First-principles data

Compound; System; Theory; Ir-C distance (bond that the reaction breaks) [Å]; Ir-C Mayer bond order (bond that the reaction breaks); H-N distance (bond that the reaction breaks) [Å]; H-N Mayer bond order (bond that the reaction breaks); Ir-N distance (bond that the reaction forms) [Å]; Ir-N Mayer bond order (bond that the reaction forms)
product complex of the gas-phase protolysis Ir(CH2CHCHCH2)Cp + N2H4 → Ir(CH2CHCHCH2)(NH2NH) + CpH; spin multiplicity 1; ωB97X-D3(BJ); 2.18; 1.22; 2.39; 0.00; 2.06; 1.19